Crystal  System  Method  Remark  Change in work function on coating [eV]
clean rhodium (111) surface  ordered monolayer of the phosphonic acid C6H2F5O3P (R-PO(OH)2 → RPO3H* + ½ H2, R = pentafluorophenyl), 3.22 molecules/nm², 2 per cell  r²SCAN+rVV10 on rev-vdW-DF2 geometries  this kind of calculation missed its lab check; such changes were mostly too negative  -0.43